Simulation summary

We ran RPBE against the same mixture on Cs4SrCl6 in R-3c (compare: mixture) and found that its energy in RPBE above the mixture of its competing phases is -69 meV per atom.
When YPdAs in P-62m (compare: mixture) is calculated with RPBE against the same mixture, the energy in RPBE above the mixture of its competing phases is -14 meV per atom.
We ran RPBE against the same mixture on FeCaF<sub>5</sub> in #15 (compare: mixture) and found that its energy in RPBE above the mixture of its competing phases is -12 meV per atom.
We ran RPBE against the same mixture on cubic perovskite Rh<sub>3</sub>ScB (compare: mixture) and found that its energy in RPBE above the mixture of its competing phases is -44 meV per atom.